[rev-vdW-DF2] F atom transfer from adsorbed PF3 to the Al-terminated NiAl(100) surface, leaving PF2* (remark: further bonds break past the saddle): P-F distance in the transition state (breaking bond) = 2.23 Å, magnitude of the transition state's imaginary frequency (rigid slab) = 200 cm-1, net Bader charge on the adsorbate in the transition state = -2.12 e, zero-point correction to the forward barrier = -0.02 eV